trigonal NaLiV<sub>2</sub>S<sub>4</sub> (P-3m1, trigonal); PBEsol; conduction-band effective mass 0.87 m_0
SrV3O8 (P21/m); PBEsol (remark: doubtful: the gap is so narrow that the bands may be inverted); conduction-band effective mass 1.94 m_0
trigonal Ca<sub>6</sub>SbP<sub>5</sub> (P31m, trigonal); GAM; conduction-band effective mass 0.35 m_0
LaFBr2 (R3m); vdW-DF3-opt1; conduction-band effective mass 1.34 m_0
CdP2 (Pna21), -1% biaxial strain in the (100) plane; GLLB-SC; conduction-band effective mass 0.53 m_0
triclinic C<sub>14</sub>H<sub>10</sub>N<sub>4</sub>O<sub>4</sub> (P-1, triclinic); rVV10; conduction-band effective mass 4.04 m_0
cubic Cs<sub>6</sub>TeSO<sub>8</sub>F<sub>2</sub> (F-43m, cubic), +3% equibiaxial strain in (111); r2SCAN; conduction-band effective mass 0.89 m_0
orthorhombic K<sub>2</sub>PdTe<sub>2</sub> (Cmc2<sub>1</sub>, orthorhombic); revTPSS; conduction-band effective mass 0.50 m_0
orthorhombic GaAl<sub>5</sub>SbAs<sub>5</sub> (Pmm2, orthorhombic), +3% shear, axes [100] and [010]; PBEsol; conduction-band effective mass 0.19 m_0
orthorhombic Lu<sub>2</sub>SSe<sub>2</sub> (Immm, orthorhombic), uniaxially strained by -1% along [001]; PBEsol; conduction-band effective mass 0.32 m_0
cubic CuAlC<sub>4</sub>N<sub>4</sub> (P-43m, cubic); r2SCAN; conduction-band effective mass 2.62 m_0
monoclinic C<sub>6</sub>H<sub>2</sub>F<sub>4</sub>O<sub>2</sub> (P2<sub>1</sub>/c, monoclinic), +2% equibiaxial strain in (010); GLLB-SC; conduction-band effective mass 0.75 m_0
rhombohedral NaLi<sub>2</sub>Rh<sub>3</sub>S<sub>6</sub> (R-3, rhombohedral); HSE06 (remark: doubtful); conduction-band effective mass 0.56 m_0
montroydite (HgO) (Pnma), -2.4% biaxial strain in the (010) plane; LMBJ; conduction-band effective mass 1.58 m_0
cubic KNbO<sub>3</sub> (Pm-3m, cubic), at p = 4 GPa; r2SCAN; conduction-band effective mass 0.41 m_0
Zn3CrO6 (R3); LDA+U; conduction-band effective mass 0.55 m_0